DFT results

According to TM, CaYAuSeTe2 in Cmcm has a computed largest spacing between adjacent energy levels near the Fermi level of 0.792 eV and a computed electronic gap between occupied and empty levels of 0.792 eV.
According to HISS, the (110) surface of Ag5Cu in P4/mmm (4.0 Å film) (remark: doubtful) has a DOS near E_F (about ±0.2 eV) of 0.263 states/eV per atom.
At the hybrid DFT (HSE06) level, the (010) surface of InAu2SnBi in C2/m (6.7 Å film) shows a workfunction of 4.27 eV.
At the HISS level, Pt5W(100) surface in Cmmm (d_slab = 5.8 Å) shows a workfunction of 5.37 eV.
In experiments on GaP (F-43m), the band gap is 2.26 eV (cubic, 300 K). At the hybrid DFT (HSE06) level, zinc-blende GaP in F-43m shows a computed largest spacing between adjacent energy levels near the Fermi level of 2.380 eV and a computed electronic gap between occupied and empty levels of 2.380 eV.
At the hybrid DFT (HSE06) level, Ca4Cu3Al in Pmm2 shows a DOS near E_F (about ±0.4 eV) of 0.536 states/eV per atom.
At the r2SCAN+rVV10 level, NiMnF6 in R-3 shows a conduction-band effective mass of 4.24 m_0.
At the DFT (r2SCAN) level, Tl-site Hg (Hg_Tl) (6-fold site) in Tl5Nb2S4Cl9 in Immm (site fraction 1/10) shows a lattice parameter a of 6.999 Å, a b of 9.916 Å, a unit cell dimension c of 15.55 Å, an average bond length at the dopant site (6 nearest neighbors) of 3.547 Å and an atomic volume change ΔΩ/Ω_0 of 1.006 %.
At the vdW-DF-cx level, a neutral Pt-on-S antisite defect (Pt_S) in PtLa6Se3S2 in P-1 (36-atom supercell) shows a DOS near E_F (about ±0.4 eV) of 0.655 states/eV per atom.
At the AM05 level, Pt8V in I4/mmm (remark: doubtful: it includes the strain energy of another functional's geometry) shows a formation enthalpy of -0.28 eV per atom.
At the r2SCAN+SOC level, NbHf4C5(100) surface in I4/m (d_slab = 3.6 Å) shows a workfunction of 3.82 eV.
According to DFT (r2SCAN), N-site P (P_N) in CdThNAs in R-3m (site fraction 1/8) has a ΔE_sub of 2.10 eV.